Simulation summary

## Ti<sub>2</sub>VAuN (P4/mmm, tetragonal)
r²SCAN results
L* (CIELAB colour): 80
color coordinate a*: -3
CIELAB b* (+ yellow, − blue): 1
CIELAB chroma: 3